First-principles data

crystal & symmetry & case & theory & modulus of elasticity in shear [GPa] & tensile modulus [GPa] \\
\hline
Na2CdSn & P63/mmc & - & r²SCAN & 20.6 & 49 \\
Fr2CdNiF6 & R-3m & - & r²SCAN+U & 26 & 67 \\
LaPtGa & Pnma & no spin & r²SCAN & 26 & 72 \\
Sm3TiSb5 & P63/mcm & - & r²SCAN+rVV10 & 37 & 95 \\
Ti2Sb & I4/mmm & - & GGA-PBE & 33 & 89 \\
NbPtGe & Pnma & - & GGA-PBE & 52.7 & 145 \\
ScAu2Ga & Fm-3m & - & r²SCAN & 12 & 34 \\
scheelite-type BaWO4 & I41/a & - & r²SCAN+rVV10 & 27 & 71 \\